Computed values

A boron dopant on a copper site in La<sub>2</sub>Cu<sub>2</sub>O<sub>5</sub> in Pbam, orthorhombic (on 1 of 8 sublattice sites) was studied in SevenNet-0 (machine-learned potential), where its substitution energy equals -3.67 eV. A neutral titanium antisite on the ruthenium site in Ti<sub>2</sub>RuPt<sub>5</sub> in Pbam, orthorhombic (32-atom supercell, elemental reference states) was studied in PET-OMat-S (machine-learned potential), where its formation energy equals -0.56 eV. Within DFT-PBEsol, the (11-20) surface of CuInO3 in R3m (10.2 Å film) (remark: doubtful: the cells may differ in a second way, such as a distortion that only some of them made, so their differences needn't come from the stated change) is found to have an ionization energy of 5.93 eV. Within TASK, AlGaGe<sub>2</sub>Se<sub>2</sub> in P2/m, monoclinic is found to have a hole mass (harmonic mean over directions) of 0.207 m_e.